Calculations on a (101̄0)-oriented surface of Ba₂Cu₆P₃ in P6̄2m (d_slab = 6.7 Å) with GGA-PBEsol yield a density of states within about 0.2 eV of the Fermi energy of 0.348 states/eV per atom.
Calculations on a neutral Cl vacancy in Ag₂ZnCl₄ in I4̄ (35-site supercell) with GGA-PBEsol yield a total magnetic moment per cell of 0.998 μB and a largest atomic spin magnetic moment of 0.109 μB.
With HSE, we obtain for the (100) surface of PbTi2O5 in Pmmn (5.6 Å film) an EA of 1.97 eV.
Calculations on an As substitutional on Sb (11-fold site) in Li₂Sb in P6̄2c (1 of 12 replaced) with HSE yield a theoretical electronic gap between occupied and empty levels of 0.000 eV.